{"formula": "reaction Al(dmap)(CH3)2* → Al(dmap)(CH3)* + CH3* on Al-terminated θ-CuAl2(001) precovered with 3.3 dmap per nm²", "case": "1.83 nm² cell, dmap: 1-dimethylamino-2-propoxide", "xc": "harmonic transition-state theory on rev-vdW-DF2", "remark": "this method missed its lab check on clean surfaces' barriers; the surface itself rearranges; the layer rearranges into a higher form than its reference, and a lower one may exist", "log10 of the forward rate coefficient in s⁻¹ at 200 °C": -13.8, "log10 of the forward rate coefficient in s⁻¹ at 300 °C": -9.6, "log10 of the forward rate coefficient in s⁻¹ at 400 °C": -6.7, "log10 of the reverse rate coefficient in s⁻¹ per surface site at 300 °C, for unit coverages of the reacting species": 2.1, "log10 of the reactive sticking coefficient at 300 °C, neglecting site blocking by the layer": -22.5}
{"formula": "Cl-passivated Ge(001)-(2×1)", "case": "reaction PH3(g) + Cl* → PH2* + HCl(g) (exchange with a surface group; the two bonds swap partners) at a surface Sn atom next to Ge, A = 2.56 nm² per surface cell", "xc": "ωB97M-V//r2SCAN+rVV10 with a CCSD(T) cluster correction", "remark": "not checked against measurements", "E_a from the adsorbed state [eV]": 0.82, "ΔE_TS with reactants at infinite separation as reference [eV]": 0.61, "activation energy of the reverse reaction starting from the adsorbed products [eV]": 0.62, "overall reaction barrier, maximum energy rise from any state to a subsequent state, including product desorption [eV]": 0.82}
{"formula": "a single Zr adatom at a B step (with a triangular microfacet) of Rh(111)", "xc": "DFT-PBEsol", "remark": "the same calculation in r2SCAN+rVV10 missed its lab check on barriers", "terrace migration energy for hopping, upper terrace [eV]": 0.292, "energy barrier for hops parallel to the step, at its lower edge [eV]": 0.326, "descent saddle-point energy for the hop mechanism, relative to the upper-edge adsorption site [eV]": 0.953, "E_ES (hopping), descent saddle relative to terrace saddle [eV]": 0.827, "push-out barrier for step descent, from the upper edge [eV]": 0.326, "additional step-edge barrier for exchange descent, taken as descent saddle energy minus terrace saddle energy [eV]": 0.200}
{"formula": "amorphous ternary oxide containing indium and gallium in a mole ratio of 1 to 5", "case": "Ga atom (bonded to 5 O; 3.89 Å from the defect) at an O vacancy holding one H (charge +1; as H on metal; the missing O was bonded to 3 Ga; nearest metals Ga at 1.9 Å, Ga at 2.2 Å, Ga at 2.5 Å, Ga at 3.4 Å and Ga at 3.4 Å)", "xc": "HSE06 on r2SCAN geometries", "remark": "such values missed their lab check; a learned potential made the glass; includes a lasting rearrangement of the glass", "quadrupole interaction constant C_Q of the ⁷¹Ga nucleus [MHz]": 21.5}
{"formula": "OH-terminated α-cristobalite SiO2(101) with 4.9 single Si-OH groups per nm²", "case": "band of the Ge-O stretch of O bonded to Ge and Hf (mixed with the Hf-O stretch of O bonded to Ge and Hf; one mode per cell) at the reacting site after the step Ge-O-H* + HfCl4 → Ge-O-HfCl3* + HCl (earlier: GeCl4 binds at O-H and loses Cl as HCl, then H2O replaces the grafted group's Cl with OH, releasing HCl (three times)), in-plane cell area of 1.6 nm²", "xc": "rev-vdW-DF2", "remark": "the product may have lower forms", "⟨d⟩ of the stretching bonds [Å]": 1.757}
{"formula": "O vacancy near the SiO2/Si0.5Ge0.5(001) interface, with Si0.5Ge0.5 strained to Si", "case": "0.9 Å into the Si0.5Ge0.5 from interface 1, total charge 0, reaction: Si-Si + HCl → Si-Cl + H-Si", "xc": "RPBE", "remark": "one path at one site in one model; not checked against measurements", "E_IS relative to neutral site + HCl(g) [eV]": 1.40, "saddle-point energy relative to the neutral site and HCl at infinite separation [eV]": 2.00, "final-state energy, E_FS, with the bare neutral site and HCl in the gas phase as the energy zero [eV]": 0.36}
{"formula": "MgZn3Se4", "sg": "P-43m", "case": "interstitial Mo, an ordered alloy", "xc": "hybrid DFT (HSE06)", "remark": "a lower state may be missing; this method missed its lab check", "most positive thermodynamically stable charge state [e]": 3, "minimum stable charge state [e]": 0.00}
{"formula": "Aurivillius-phase SrBi2Ta2O9", "sg": "Cmc21", "case": "interstitial Pt", "xc": "r2SCAN with HSE06 band edges", "remark": "a lower state may be missing; spin-orbit coupling matters here, and is left out; less sure for a partly filled d or f shell; an unsure finite-size correction; the carriers may be the host's own; a charge may not be stable; the host's gap is unsure", "(5+/4+) CTL above the VBM [eV]": 0.67, "(5+/4+) CTL below the CBM [eV]": 3.09}
{"formula": "reaction AlH3(N(CH3)3)(g) + 1/2 [NiCl2]2(g) → NiAl(s) + N(CH3)3(g) + 1/2 H2(g) + 2 HCl(g)", "xc": "ωB97M(2) with measured sublimation enthalpies and rev-vdW-DF2's formation energy of the solid", "remark": "the same calculation in ωB97M-V missed its lab check", "reaction enthalpy at 298 K [eV]": -1.51}
{"formula": "pristine Mo(110) slab", "case": "band of the C-C stretch of C bonded to three C and Ru (mixed with the antisymmetric deformation of CH3 bonded to C; one mode per cell) at the reacting site after the step Ru(dmbd)(CO)3 → Ru(dmbd)(CO)2* + CO* (dmbd = 2,3-dimethylbutadiene), in-plane cell area of 1.1 nm²", "xc": "DFT-PBEsol", "remark": "not checked against measurements; the product may have lower forms", "I_IR per cell (E ⊥ surface) [km/mol]": 3.0}
{"formula": "the gas-phase oxidative addition Mo(C6H6)(CO)2 + CH4 → MoH(C6H6)(CH3)(CO)2", "xc": "PW6B95-D3(BJ)//ωB97X-D3(BJ)", "remark": "the same calculation in ωB97M-V missed its lab check on transition metals' reaction enthalpies; the path may end in a higher isomer of the product", "ΔH of reaction at 298 K [kJ/mol]": 0.5}
{"formula": "MoOCl adsorbed on Si-terminated Mo3Si(110) precovered with 8.9 O per nm²", "case": "in-plane cell area 1.35 nm²", "xc": "rev-vdW-DF2", "remark": "the surface itself rearranges; the layer rearranges into a higher form than its reference, and a lower one may exist; the layer has a lower arrangement that the search missed", "minimum bond length from adsorbed-species molybdenum to surface silicon [Å]": 2.40, "shortest Mo-Mo bond length at the adsorbate/surface interface [Å]": 2.89, "minimum bond length from adsorbed-species oxygen to surface silicon [Å]": 1.66, "Mo–Cl bond length in the adsorbate [Å]": 2.26, "Mo–O bond length in the adsorbate [Å]": 1.92}
{"formula": "the reactant complex of the gas-phase ligand exchange Si(OCH3)4 + Zn(C2H5)2 → Si(CH2CH3)(OCH3)3 + Zn(C2H5)(CH3O)", "case": "singlet", "xc": "ωB97X-D3(BJ)", "Zn-O bond distance (bond that forms during the reaction) [Å]": 2.39, "Mayer bond order of the Zn–O bond formed in the reaction": 0.07}
{"formula": "amorphous ternary oxide containing indium and gallium in a mole ratio of 2 to 1", "case": "Ga atom (with a share of the trapped electrons; neighbours O at 1.88, 1.92 and 1.96 Å; nearest metal In at 2.77 Å; 1.6 Å from the defect) at an O vacancy (charge 0; the missing O was bonded to 2 In and 1 Ga; nearest metals Ga at 1.6 Å, In at 2.0 Å, In at 2.6 Å, In at 3.1 Å and In at 3.4 Å)", "xc": "DFT (r2SCAN)", "remark": "a learned potential made the glass", "sphere-projected s population difference for the same atom (defective minus defect-free)": 0.11}
{"formula": "rutile GeO2", "case": "interstitial iron (Fe(i))", "xc": "hybrid DFT (HSE06)", "remark": "a lower state may be missing; less sure for a partly filled d or f shell; a charge may not be stable; the host's gap may be too narrow; this method missed its lab check", "(4+/3+) CTL above the VBM [eV]": 0.02, "(4+/3+) CTL below the CBM [eV]": 3.76}
{"formula": "polar o-HfO2 with 3.12% of the cations replaced by Be and 1.56% of the O sites left vacant as compensation", "case": "(111) film, in-plane biaxial strain -2%, a single quasi-random Hf31BeO63 configuration", "xc": "DFT (r2SCAN)", "remark": "not checked against measurements", "ε_r^S (static, mean)": 20.2, "κ along the surface normal of the film (static, fixed strain)": 22.0, "mean electronic dielectric constant": 4.65, "static dielectric tensor component ε_11 at fixed strain, with 1 along the long axis a": 18.0, "ε_22^S (static)": 21.7, "ε_33^S (static, polar axis c)": 21.0}
{"formula": "rutile SnO2", "sg": "P42/mnm", "case": "Nb on Sn's site next to a vacancy of Sn, in its lowest form at each charge", "xc": "hybrid DFT (HSE06)", "remark": "not checked against measurements", "minimum eigenvalue of the elastic dipole tensor P(q = -3), electron chemical potential at the VBM (positive for a defect that expands the host) [eV]": 5.4, "middle of the three eigenvalues of the elastic dipole P, charge state q = -3, Fermi level pinned at the VBM, P > 0 for expansion [eV]": 10.9, "largest principal elastic dipole component, q = -3, Fermi level referenced to and set at the VBM (positive sign for lattice dilation) [eV]": 11.9}
{"formula": "amorphous InGaZnO4 of low density (5.24 g/cm³)", "case": "O atom (of those within 4 Å) whose 1s level changes most at an O vacancy holding one H (charge -1; with two electrons trapped on metals)", "xc": "HSE06 ΔSCF on r2SCAN geometries", "remark": "not checked against measurements; a learned potential made the glass; some sites may ionize in a larger cell; some sites include a lasting rearrangement of the glass; most sites are probably less stable than at charge +1", "1-standard-deviation spread of the O 1s XPS chemical shift over 30 sites [eV]": 0.45}
{"formula": "silylation channel of the gas-phase ZrCl4 + Si2Cl6 reaction leading to Zr(SiCl3)Cl3 + SiCl4", "xc": "r2SCAN-D4//ωB97X-D3(BJ)", "remark": "not checked against measurements; an atom bridges the metal and another atom in the product", "ΔH of reaction at 298 K [kJ/mol]": 103.0}
{"formula": "Al3Hf", "sg": "I4/mmm, no. 139", "case": "freestanding 1.88-nm-thick (112)-oriented thin film, D0₂₂ structure, 8 atomic layers, 300 K, current along [11-1]", "xc": "DFT (r2SCAN)", "remark": "not checked against measurements", "G_ball/W [G₀/nm]": 8.12, "ballistic conductance per unit cross-sectional area [×10¹⁵ S/m²]": 0.335, "ratio of ballistic conductance per cross-sectional area to that of the bulk": 0.690, "conductivity relative to bulk at the same constant relaxation time": 0.443}
{"formula": "amorphous In-Ga-Zn-O (In:Ga:Zn = 1:3:2)", "case": "O atom (bonded to 2 Ga and 1 Zn; 3.91 Å from the defect) at an O vacancy with one H 3.9 Å away (charge -1; as H on metal; the missing O was bonded to 1 Ga and 3 Zn; the metals nearest to the vacant site are Ga at 1.6 Å, Zn at 1.6 Å, Ga at 2.0 Å, Ga at 3.2 Å and Ga at 3.3 Å)", "xc": "DFT (r2SCAN)", "remark": "not checked against measurements; a learned potential made the glass; it may ionize in a larger cell; metals trap two of the electrons, and in HSE06 such forms are almost never as stable as charge +1; without the cell's charged background, about 0.2 eV higher per unit of positive charge; with the core hole its sign may differ", "initial-state O 1s core-level binding energy shift relative to the O average in the defect-free film [eV]": -0.54, "initial-state O 1s core-level binding energy shift relative to the same atom in the defect-free structure [eV]": -0.09}
{"formula": "aqueous [Mn(C6H5O7)(OH)(H2O)4]²⁻", "case": "distorted octahedral, sextet, ligand bound by 1 carboxyl O, protonated at alcohol O; ligand, in any protonation state: citrate", "xc": "B3LYP-D4/C-PCM with no outer waters", "Mn–O(carboxyl) bond length [Å]": 2.148, "Mn–O_OH distance [Å]": 2.059, "r_min(Mn–O_water) [Å]": 2.232, "max. manganese–water bond length r(Mn–O_w) [Å]": 2.509}
{"formula": "transition state of the gas-phase silylation MoHCp(CO)3 + Si2H6 → Mo(SiH3)Cp(CO)3 + SiH4", "case": "singlet pathway", "xc": "ωB97X-D3(BJ)", "r(Mo–H) for the bond being broken [Å]": 1.87, "Mayer bond order of the breaking Mo–H bond": 0.38, "silicon–silicon separation in the breaking bond [Å]": 2.58, "breaking Si···Si Mayer bond order": 0.53, "d(Mo–Si) of the forming bond [Å]": 3.32, "forming-bond Mo-Si Mayer BO": 0.25}
{"formula": "Ni3Si", "sg": "Pm-3m", "case": "interstitial He, most stable site, He next to 3 Ni and 1 Si", "xc": "DFT (r2SCAN)", "remark": "rough, from a coarse k-mesh", "trace of the relaxation volume tensor [Å^3]": 9.3}
{"formula": "the gas-phase abstraction Ta(CH3)3Cl2 + O → Ta(CH2)(CH3)2Cl2 + OH", "xc": "PBE0-D3(BJ)//ωB97X-D3(BJ)", "remark": "the same calculation in ωB97M-V missed its lab check on activation energies; the saddle lies below the separated products", "activation enthalpy ΔH‡ at 298 K for the triplet pathway from isolated reactants [kJ/mol]": -134.5}
{"formula": "the reaction Ir(hfac)(CO)2* → Ir(CF3C(O)CC(CF3)O)(CO)2* + H* on Ir(211) precovered with 2.2 Si per nm²", "case": "1.82 nm² cell, hfac: hexafluoroacetylacetonate", "xc": "RPBE//rev-vdW-DF2", "energy barrier for the surface reaction from the adsorbed initial state [eV]": 1.05, "transition-state level on the energy profile, with the gas-phase reactant as zero [eV]": 0.24}
{"formula": "an α-In2Se3-type monolayer of AlGaSSe2 (Se-Al-S-Ga-Se from the bottom)", "case": "the polar form is the one with its fourfold metal below, in a form with one fourfold metal, as in the polar form, but sheared, on its own relaxed lattice", "xc": "r2SCAN+rVV10", "remark": "not checked against measurements; the polar form has no barrier to reversal", "ΔE_tot w.r.t. the polar polymorph [meV per 5-atom cell]": -6.41}
{"formula": "reaction Cu(dmap)2(g) → Cu(s) + Hdmap(g) + CH3N(CH3)CH2C(CH3)O(g)", "case": "Hdmap: 1-dimethylamino-2-propanol, dmap: 1-dimethylamino-2-propoxide", "xc": "ωB97M-V with measured sublimation enthalpies", "remark": "this method missed its lab check", "reaction enthalpy at 298 K [eV]": -0.47}
{"formula": "alpha-Ga2O3", "case": "yttrium-on-gallium substitution (YGa), neutral charge state", "xc": "r2SCAN + T-matrix", "remark": "not checked against measurements", "lowest resonance frequency of phonon scattering from scattering phase shifts, sharp and broad resonances alike [THz]": 3.2}
{"formula": "amorphous Si3N4 with 4.3 NH2 and 4.3 NH per nm²", "case": "etch step (*N)SiF3 + HF(g) + H2O(g) → *NH + H2O(g) + SiF4(g) (HF breaking the last Si-N back bond, with H2O as the proton's relay; once the site has reacted with 2 HF), at the Si that starts bonded to F at 1.58, F at 1.58, F at 1.58 and N at 1.67 Å, whose 1.67 Å bond breaks, 1.16 nm² cell", "xc": "RPBE//r2SCAN+rVV10", "remark": "r2SCAN+rVV10 missed its lab check on barriers; a proton is already shared or passed in the adsorbed state; its edge-sharing tetrahedra may be unusually reactive; one patch of a glass that a learned potential made; one site of one small amorphous model; the surface is metastable, as it has a lower form", "E_a (from the adsorbed state) [eV]": 1.71}
{"formula": "gas-phase ion-pair formation e⁻ + AlCl2(iPr-amd) → AlCl(iPr-amd)⁺ + Cl⁻ + e⁻", "case": "iPr-amd: N,N'-diisopropylacetamidinato", "xc": "B2GP-PLYP-D3(BJ)//ωB97X-D3(BJ)", "remark": "not checked against measurements", "thermodynamic energy threshold E_thr at 0 K [eV]": 7.19}
{"formula": "Co", "sg": "Fm-3m, no. 225", "case": "(112) slab, off-cut from (111), not reconstructed", "xc": "RPBE on rescaled PBEsol geometries", "remark": "not checked against measurements", "surface energy γ [J m⁻²]": 2.2, "observed": "Co (Fm-3m): mean surface energy 1.95 J/m² (solid-vapour, near melting point)"}